NaBa3PdO6 (R-3c) by DFT-r2SCAN → magnetic moment 0.1 μB/atom
KNpTaO6 (Imma, #74) by r²SCAN+U → magnetic moment 0.0 μB/atom
Fe2Co5Ir (I4/mmm) by DFT-r2SCAN → magnetic moment 2.0 μB/atom
YNp2O6 (P-1, #2) by r²SCAN+U → magnetic moment 0.6 μB/atom
ZrAgAl (Imma, #74) by DFT-r2SCAN → magnetic moment 0.4 μB/atom
Sr2InN2 (Cmce, #64) by DFT-r2SCAN → magnetic moment 0.1 μB/atom
Sc2TiCu (P4/mmm, #123) by DFT-r2SCAN → magnetic moment 0.0 μB/atom
CsYVCl6 (P312, #149) by r²SCAN+U+rVV10 → magnetic moment 0.3 μB/atom